First-principles data

When ZrCl4 on 1 ML fcc-site H preadsorbed on Ru(0001) (non-dissociative adsorption, θ = 0.99 nm⁻²) is calculated with r²SCAN+rVV10, the minimum nonbonded Cl(ads)···Ru(surf) distance is 3.90 Å and the largest Zr-Cl bond length change upon adsorption is 0.004 Å.